{"formula": "ordered GeI0.5Br1.5", "case": "two-dimensional (2D) nanosheet", "xc": "PET-OMAD-S (machine-learned potential)", "remark": "doubtful: the cell and its end members may not have kept one structure", "mixing enthalpy ΔH_mix with respect to GeI2 and GeBr2 in the same 2D structure [meV/atom]": 1.079}